DFT results

DD-PBE0 on HSE06 geometries run on hafnium oxide (HfO2) in Pca2_1, Si_Hf-La_Hf associate, charge 0, spin 1/2, about C1 symmetry, nucleus: Hf with 7 O at 2.05 to 2.23 Å, 2.23 Å from the atom with the most spin (remark: a lower, rearranged state exists; the electron may be partly the host's own) finished: spin density integrated over the atom's Voronoi cell = -0.011 electrons
harmonic transition-state theory on optB88-vdW//rev-vdW-DF2 run on H2_ads + Cl_ads -> HCl_ads + H_ads on Ni2Al3(10-11) (Al-terminated) (remark: the same calculation in rev-vdW-DF2 missed its lab check on barriers) finished: log10 k_fwd (s⁻¹ per site, unit coverages) at 200 °C = -5.2, log10 k_fwd (s⁻¹ per site, unit coverages) at 300 °C = -2.7, log10 k_fwd (s⁻¹ per site, unit coverages) at 400 °C = -1.0, log10 of the site-normalized backward rate constant in s⁻¹ at unit coverages, 300 °C = 11.7